Computed values

crystal & space group & case & functional & average transverse strain [%] \\
\hline
La2AgCuSi2 & P-6m2 & -0.8% uniaxial strain along [0001] & PBEsol & 0.199 \\